First-principles data

Ta monomer on Al(100); transition-state theory on RPBE (remark: the same calculation in r2SCAN+rVV10 missed its lab check on barriers; the adatom is metastable, as it's lower once it enters or rearranges the surface; the prefactor is assumed, and may be tenfold off; only a scale, as the barrier is under 3 kT); per-path rate constant for adatom exchange with a surface atom at 250 °C: 1.3e+12 s⁻¹; per-path rate constant for adatom exchange with a surface atom at 400 °C: 2.6e+12 s⁻¹